Formula & Symmetry & Theory & Remark & Energy of mixing from AgGaTe2 and AgGaSe2 in the P-4m2 structure [meV/atom] \\
\hline
GaAgTeSe & I2₁2₁2₁ & SCAN & doubtful: it includes the strain energy of another functional's geometry & 7.914 \\